Q: What does DFT (r2SCAN) give for PdPtCuIn (I-4m2)?
A: The worst-axis ρ_0λ is 15.4 ×10⁻¹⁶ Ω m².

Task: estimate the r2SCAN+U result for Ba2CeYO5 (barium cerium yttrium oxide) (Cmc2_1).
Answer: computed band gap 0.83 eV

Task: estimate the r2SCAN+U result for Tm2CuB4O10 (P2_1/c).
Answer: opposite-spin valence band edge below the VBM 0.12 eV and energy of the other spin channel's band edge above the conduction band minimum 3.39 eV

Q: What does DFT (r2SCAN) give for LaCF (C2/m)?
A: The V_zz at the La nucleus is -6.57 ×10²¹ V/m², the quadrupole asymmetry parameter for lanthanum is 0.47, the magnitude of e²qQ/h at the La site is 32.7 MHz, the La NQR frequency ν_NQR (highest line) is 6.85 MHz, the V_zz at the C nucleus is -4.62 ×10²¹ V/m² and the quadrupole asymmetry parameter for carbon is 0.00.